## rhombohedral CoAuSe$_2$ (space group R-3m, rhombohedral)
r2SCAN meta-GGA results
permittivity at 633 nm (ε1): 16
permittivity at 633 nm (ε2): 16

## tetragonal Zr$_2$Ti$_5$Co$_2$Pd (space group P4/mbm, tetragonal)
r2SCAN meta-GGA results
permittivity at 633 nm (ε1): 0.42
permittivity at 633 nm (ε2): 25